At the r²SCAN+rVV10 level, Br on Se's site in monoclinic As2Se3 (space group P21/c) (on the 4e site with 2 As neighbours at a mean 2.43 Å) shows a number of singly occupied orbitals in the +1 charge state of 0.0, a number of singly occupied orbitals in the 0 charge state of 1, a number of singly occupied orbitals in the -1 charge state of 0.0 and a local magnetic moment on the Br atom in charge state 0, within its PAW sphere of 0.04 μB.
According to PBE0-D3(BJ)//ωB97X-D3(BJ), the gas-phase dissociative ionization e⁻ + CoCl2(OH) → CoCl(OH) + Cl⁺ + 2 e⁻ (remark: not checked against measurements) has a thermochemical threshold Eth(0 K) of 15.11 eV.
According to LAK ΔSCF on r²SCAN geometries, the O atom (of those within 4 Å) whose 1s level changes most at an O vacancy (charge +2) in amorphous In-Ga-Zn oxide (In:Ga:Zn = 3:2:1) (remark: not checked against measurements; a learned potential made the glass; some sites include a lasting rearrangement of the glass) has an O 1s ΔBE spread (1σ over 8 sites) of 0.51 eV.
At the r²SCAN+rVV10//rev-vdW-DF2 level, the reaction Ta(N(CH3)2)4N* → Ta(N(CH3)2)4* + N* on N-terminated ε-TaN(10-11) (remark: the same calculation in rev-vdW-DF2 missed its lab check; the saddle has no imaginary mode on a rigid slab; the barrier may be too low, as DFT didn't follow the whole path) shows an Ea from the adsorbed reactant of 1.52 eV.
According to HSE06 hybrid DFT, a germanium dangling bond back-bonded to three germanium atoms near the interface of GeO2 with Ge(001) (model #2) (2.3 Å from interface 1 on the Ge side) (remark: one site in one model) has a total spin magnetic moment (q = +1) of 0.00 μB, a shortest interatomic distance from the Ge atom to a bonded neighbor, Ge, charge state +1 of 2.384 Å and an IAO partial charge on Ge (charge state +1) of 0.18 e.
According to CCSD(T)//ωB97X-D3(BJ), the gas-phase ion-pair formation e⁻ + SiF3(SMe) → SiF3⁻ + SMe⁺ + e⁻ (remark: not checked against measurements) has a thermochemical threshold Eth(0 K) of 10.86 eV.
According to transition-state theory on r²SCAN+rVV10, the reaction SiH2(NEt2)2 → C8H21N2Si* + H* (by C-H scission; SiH2(NEt2)2 = bis(diethylamino)silane) at a full inhibitor layer of (dimethylamino)trimethylsilane (bound by SiMe3(NMe2) → SiC5H14N* + ½ H2; 1.9 per nm²) on bare Ru(0001) (1.57 nm² cell, gas at 10 Pa) (remark: not checked against measurements; an unconfirmed saddle; assumes that the H is carried off; the inhibitors move aside, over an unknown barrier; with estimated vibrations) has a log10 of net reaction events per site per second at 150 °C, disregarding competing reactions of -5.1, a log10 of net reaction events per site per second at 250 °C, disregarding competing reactions of -4.9 and a log10 of net reaction events per site per second at 350 °C, disregarding competing reactions of -4.6.
According to transition-state theory on HSE06-D3(BJ)//r²SCAN+rVV10, MoO2Cl2 adsorbed on hydroxylated monoclinic HfO2(-111) surface with 2.3 terminal and 2.3 bridging OH groups per nm² (1.31 nm² of surface per supercell) (remark: not checked against measurements) has an Arrhenius activation energy of molecular desorption at 250 °C of 2.33 eV, a log10 of the first-order rate constant for molecular desorption in s⁻¹ at 150 °C of -9.3, a log10 of the first-order rate constant for molecular desorption in s⁻¹ at 250 °C of -4.0, a log10 of the first-order rate constant for molecular desorption in s⁻¹ at 350 °C of -0.4 and a log10 of the first-order rate constant for molecular desorption in s⁻¹ at 450 °C of 2.2.
According to rev-vdW-DF2, the reaction Al(iPr-amd)Cl* → Al(iPr-amd)* + Cl* on Al-terminated θ-CuAl2(001) (iPr-amd: N,N'-diisopropylacetamidinate) (remark: this method puts whole depositions too far uphill) has a reaction energy E_rxn, non-interacting separate adsorbates of 0.38 eV.
At the r²SCAN + spin-orbit coupling + Boltzmann transport with a constant mean free path level, Nb3Al2N (space group P4132) (r2SCAN structure) (remark: the same calculation in r2SCAN missed its lab check) shows an ordinary RH at 295 K (low-field limit, negative if electron-like) of 14.6 ×10⁻¹⁰ m³/C.
At the DFT (PBEsol) level, the band of the N-H stretch of hydrogen-bonded NH bonded to two Si (the lower in wavenumber of 2 such; one mode per cell) at the reacting site after the step N-H* + SiMe3Cl → N-SiMe2Cl* + CH4 on β-Si3N4(0001) with 6.0 NH2 and 6.0 NH per nm² (1.5 nm² cell) (remark: such values missed their lab check in r2SCAN+rVV10; the product may have lower forms) shows a harmonic wavenumber of 2939 cm⁻¹.
According to r²SCAN-D4//PBE0-D3(BJ), the gas-phase reaction Al(Me-amd)(CH3)2 → Al(CH3NC(CH2)NCH3)(CH3) + CH4 (Me-amd: N,N'-dimethylacetamidinate) (remark: not checked against measurements) has a reaction enthalpy at 298 K of 137.3 kJ/mol.
According to r²SCAN+rVV10, a single molybdenum adatom on cobalt (0001) subjected to 3% in-plane biaxial compression (remark: this method missed its lab check on metal adatoms) has an adatom adsorption energy, E_ads = E(slab+atom) − E(slab) − E(atom) of -3.384 eV.
At the r²SCAN + a Boltzmann size-effect model level, Co2YSi2 (space group #139) (monocrystalline with (001) top facet, current flow in the plane of that facet and normal to [100], zero surface specularity) (remark: not checked against measurements; its bulk resistivity comes from a calculation that missed its lab check) shows a resistivity of a 5 nm wide square wire at 295 K of 54.3 uOhm cm, a resistivity of a 10 nm wide square wire at 295 K of 35.9 uOhm cm and a resistivity of a 20 nm wide square wire at 295 K of 26.0 uOhm cm.
According to binary-encounter-Bethe (BEB) theory on Hartree-Fock orbitals with an ωB97M-V threshold, gaseous MoO2(OH) (name: hydroxodioxomolybdenum) (remark: not checked against measurements; Hartree-Fock's electronic state may differ from DFT's) has a total electron ionization cross section at 70 eV of 7.82 Å², a total electron ionization cross section at 100 eV of 8.09 Å², a total electron ionization cross section at 200 eV of 7.04 Å², a total electron ionization cross section at 500 eV of 4.46 Å² and a total electron ionization cross section at 1000 eV of 2.78 Å².
According to LAK on r²SCAN geometries, an O atom (bonded to 2 In, 1 Ga and 1 Zn; 2.78 Å from the defect) at interstitial H (charge -1; as a hydroxyl; nearest metals Ga at 2.4 Å, Ga at 2.4 Å, Zn at 2.5 Å, In at 3.1 Å and In at 3.2 Å) in a-InGaZnO4 (cooling rate 3 K/ps) (remark: such values missed their lab check; a learned potential made the glass; metals trap two of the electrons, and in HSE06 such forms are almost never as stable as charge +1; includes a lasting rearrangement of the glass) has a ¹⁷O quadrupole coupling C_Q (eQV_zz/h) of -1.84 MHz.
At the PBE0-D3(BJ)//ωB97X-D3(BJ) level, gaseous BaH (name: barium monohydride) (remark: not checked against measurements) shows an IP_vert of 4.82 eV, an adiabatic ionization energy (AIE) of 4.79 eV, an electron affinity (vertical) of 0.69 eV, an adiabatic electron affinity Eea of 0.71 eV and an anion VDE of 0.74 eV.
According to r2SCAN meta-GGA, O-doped wurtzite Al0.75Sc0.25N with O on 6.25% of anion sites and charge-compensating vacancies on 2.08% of cation sites (film orientation (0001), -2% biaxial strain, Al35Sc12N45O3 simulation cell, one quasi-random structure) (remark: not checked against measurements) has a unit-cell edge length a of 3.160 Å and a lattice parameter c of 5.101 Å.
According to DFT (PBEsol), (Al, H) co-doped rutile TiO2 (1 Ti-site Al and 1 interstitial H in 8 f.u.) (most stable ordering in the search, (001) layer under 0% equibiaxial strain, P1 phase, a ≤ b along the ideal rutile axes, evaluated for one domain at constant strain and 0 K) (remark: the same calculation in r2SCAN+rVV10 missed its lab check; undoped rutile TiO2 comes out much too soft) has a directionally averaged static relative permittivity εr of 120, a static εr perpendicular to the film surface of 178, a static relative permittivity along the a axis of 85.0, a total (electronic + ionic) dielectric constant along b of 96.7 and a static εr along c of 178.
According to HSE06 hybrid DFT, P21/c ZrO2 with 6.25% of the cations replaced by Nd, charge-balanced by O vacancies at 1.56% site concentration (unstressed, disorder represented by a single Zr30Nd2O63 quasirandom cell) (remark: not checked against measurements) has a shortest lattice parameter of the pseudocubic cell of 5.176 Å, an intermediate pseudocubic lattice parameter of 5.231 Å and a largest pseudocubic lattice parameter of 5.344 Å.
At the DFT (PBEsol) level, an adsorbed aluminum cluster of 2 atoms on clean α-Al2O3(0001) (unreacted on the surface) (remark: the same calculation in r2SCAN+rVV10 missed its lab check) shows an energy of the heaped or upright form less the flat-lying form of -0.14 eV.
According to RPBE//r²SCAN+rVV10, the reaction SbH3(g) → SbH2* + H* (dissociative adsorption) at neighbouring atoms of two dimers in one row (bare Ge and bare Ge) on clean Ge(001)-(2×1) surface (slab model with a 2.56 nm² lateral cell) (remark: not checked against measurements) has an adsorption energy of the reactant before it reacts (negative values mean binding) of -0.18 eV and an E(product) − E(separated reactants) of -0.94 eV.
At the HSE06 hybrid DFT level, an O atom (bonded to 2 Si at 1.64 to 1.81 Å and 1 Hf at 2.21 Å; 2.2 Å from the defect's centre; 1.8 Å into the amorphous SiO2 from the interface) at interstitial H (charge -1; 0.9 Å into the amorphous SiO2 from the interface) in a stack of a-HfO2/a-SiO2 stack (remark: one small model of the interface) shows a ground-state O partial charge from intrinsic atomic orbitals of -0.85 e.
At the LAK with a full core hole on r²SCAN geometries level, an O atom (neighbours Ga at 1.84 Å (which has 4 O), Zn at 2.01 Å (3 O), Zn at 2.10 Å (4 O), In at 2.21 Å (6 O); 3.74 Å from the defect) at an O vacancy (charge +2; the missing O was bonded to 3 In and 1 Zn; nearest metals In at 2.1 Å, In at 2.2 Å, Zn at 2.4 Å, In at 2.8 Å and Zn at 3.5 Å) in amorphous In-Ga-Zn oxide (In:Ga:Zn = 1:1:2) (1 eV broadening, energy scale calibrated to ZnO's measured peak) (remark: not checked against measurements; a learned potential made the glass; includes a lasting rearrangement of the glass) shows a X-ray absorption cross-section σ at O K-edge peak 1 of 4 of 1.01 Mb, a σ_abs at O K-edge peak 2 of 4 of 0.84 Mb, an absolute height of the 3rd of 4 oxygen K-edge absorption peaks of 0.38 Mb and an O K-edge XAS peak cross-section (peak 4 of 4) of 0.33 Mb.
According to B2GP-PLYP-D3(BJ)//ωB97X-D3(BJ), the reaction CuI(g) + e⁻ → Cu⁺(g) + I⁻(g) + e⁻ (remark: not checked against measurements) has a thermochemical threshold Eth(0 K) of 7.67 eV.
At the PBEsol + non-self-consistent spin-orbit coupling on rescaled r²SCAN geometries level, a free-standing 1.72 nm thick (100) film of TaAs (space group #109) (10-layer slab) shows a N(EF) of 0.312 states/(eV atom).
At the PBEsol on r²SCAN geometries level, an interstitial Cu atom in amorphous hydrogenated silicon carbonitride, a-SiCN:H, containing 39 at.% H (energetically preferred site of each cell, arithmetic mean over cells) (remark: not checked against measurements; the glass is a bond-switching model; an electronic state is unsure; inside a band) shows a (+/2+) CTL above the VBM of -0.66 eV.
At the r²SCAN with half a core hole level, an O atom (neighbours In at 2.11 Å (which has 5 O), In at 2.14 Å (6 O), In at 2.18 Å (5 O); 2.56 Å from the defect) at an O vacancy (charge +2; the missing O was bonded to 1 In, 2 Ga and 1 Zn; nearest metals In at 2.2 Å, Ga at 2.2 Å, Ga at 2.4 Å, Zn at 3.1 Å and Ga at 3.2 Å) in amorphous InGaZnO_x (In/Ga/Zn molar ratio 4/2/3) (broadening of 1 eV, energy axis shifted so the ZnO peak matches experiment) (remark: not checked against measurements; a learned potential made the glass; the structure isn't a minimum in HSE06) shows a X-ray absorption cross-section σ at O K-edge peak 1 of 2 of 1.36 Mb and a σ_abs at O K-edge peak 2 of 2 of 0.99 Mb.
According to HISS, V_O defect in amorphous In-Ga-Zn oxide, In/Ga/Zn = 2/1/3 (sample mean, EF at the conduction-band edge, referenced to ½O2) (remark: a learned potential made the glass; not checked against measurements) has a min. E_f over sites (charge state +2) of 2.41 eV and a min. E_f over sites (charge state 0) of 2.83 eV.
According to scalar-relativistic r²SCAN, an isolated pair of neutral Ar and Sr atoms (lowest electronic state found, spin-unrestricted) has a net number of unpaired spins at a separation of 0.6 Å of 0.00, a net number of unpaired spins at a separation of 0.7 Å of 0.00, a net number of unpaired spins at a separation of 0.8 Å of 0.00, a net number of unpaired spins at a separation of 0.9 Å of 0.00, a net number of unpaired spins at a separation of 1 Å of 4 and a net number of unpaired spins at a separation of 1.1 Å of 4.
According to r2SCAN meta-GGA, the H2 interstitial in amorphous In-Zn oxide with a cation ratio of In:Zn = 5:1 (remark: a learned potential made the glass; not checked against measurements) has a standard deviation across sites next to voids of the minimum single-hop activation energy for H2 → M–H + OH (q = 0) of 0.27 eV and a standard deviation across sites next to voids of the minimum single-jump diffusion barrier of H2 (q = 0) of 0.47 eV.
At the HSE06 hybrid DFT level, a regular Si-Si bond near the interface of SiO2 on Si(001) (0.2 Å into the amorphous SiO2 from interface 2, total charge 0, reaction: Si-Si + H2 → Si-H + H-Si) (remark: one path at one site in one model; not checked against measurements) shows a reaction energy ΔEr (EFS − EIS) of 0.28 eV.